Simulation summary

regular near-interface Si–Si bond in SiO₂/Si(001) model 3, 1.6 Å into the Si from interface 1, total charge 0, reaction: Si-Si + H2 → Si-H + H-Si by r²SCAN + harmonic transition-state theory (remark: one path at one site in one model; only H's modes are counted; no tunnelling; not checked against measurements) -> reverse-rate isotope ratio, H over D, at T = 125 °C 3.1, reverse-rate isotope ratio, H over D, at T = 400 °C 2.1
O vacancy in the vicinity of the a-InGaZnO₄/a-HfO₂ interface, 1.9 Å into the amorphous HfO2 from interface 1, total charge +2, reaction: H in the O vacancy + H on a nearby anion → the vacancy + H2 by r²SCAN + harmonic transition-state theory (remark: one path at one site in one model; only H's modes are counted; no tunnelling; not checked against measurements) -> reverse-rate isotope ratio, H over D, at T = 125 °C 2.5, reverse-rate isotope ratio, H over D, at T = 400 °C 2.2
a Si dangling bond (backed by one Ge, one O and one Si) near the interface of HfO2/SiO2 on Si0.75Ge0.25(001) strained to Si, 0.6 Å into the Si0.75Ge0.25 from interface 1, the upper (001) face of Si0.75Ge0.25 against SiO2, total charge 0, reaction: Si-H + NH3 → Si-NH2 + H2 by r²SCAN + harmonic transition-state theory (remark: one path at one site in one model; an end point may not be fully relaxed; the products have a lower arrangement; only H's modes are counted; no tunnelling; not checked against measurements) -> reverse-rate isotope ratio, H over D, at T = 125 °C 1.2, reverse-rate isotope ratio, H over D, at T = 400 °C 1.4
missing O atom near the interface of amorphous SiO₂ with amorphous InGaZnO₄, atomistic model 2, 6.6 Å into the amorphous InGaZnO4 from interface 1, total charge +1, reaction: H in the O vacancy → the vacancy + H on a nearby anion by r²SCAN + harmonic transition-state theory (remark: one path at one site in one model; the products have a lower arrangement; only H's modes are counted; no tunnelling; not checked against measurements) -> reverse-rate isotope ratio, H over D, at T = 125 °C 5.3, reverse-rate isotope ratio, H over D, at T = 400 °C 2.8